{"formula": "K₂NaGeOF₅", "sg": "I4mm, tetragonal", "case": "ε_biax = +2.25% in the (110) plane, all other strains zero", "xc": "HSE06", "effective mass of electrons [m_0]": 0.54}
{"formula": "Pb₃Sn₂S₂Te₃", "sg": "R3m, rhombohedral", "xc": "r2SCAN", "effective mass of electrons [m_0]": 0.16}
{"formula": "C6H6IP", "sg": "P21/m", "case": "-1.6% uniaxial strain along [010]", "xc": "rVV10", "effective mass of electrons [m_0]": 1.17}
{"formula": "In2B2N3P", "sg": "Imm2", "xc": "r2SCAN", "effective mass of electrons [m_0]": 0.19}
{"formula": "GeSe₂", "sg": "P3₁21, trigonal", "xc": "PBEsol+D3(BJ)", "effective mass of electrons [m_0]": 0.49}
{"formula": "InGa6P4As3", "sg": "R3m", "xc": "r2SCAN", "effective mass of electrons [m_0]": 0.12}
{"formula": "C₆H₆BrN", "sg": "P2₁/m, monoclinic", "case": "at 3 gigapascals", "xc": "r²SCAN+D3(BJ)", "remark": "doubtful: two programs disagree under rVV10", "effective mass of electrons [m_0]": 2.76}
{"formula": "C₁₆H₁₂N₈Se₂", "sg": "P1̄, triclinic", "case": "at 1.5 gigapascals", "xc": "mBJ", "remark": "doubtful", "effective mass of electrons [m_0]": 6.29}